Task: estimate the r²SCAN+rVV10 result for neutral antisite P on the In sublattice in InBP2 (R3m, no. 160) (28-atom host supercell).
Answer: N(E) within ~0.4 eV of E_F 0.038 states/eV per atom

Q: What does PW91 give for HfZr4N5 (I4/m, no. 87)?
A: The N(E) within ~0.4 eV of E_F is 0.321 states/eV per atom.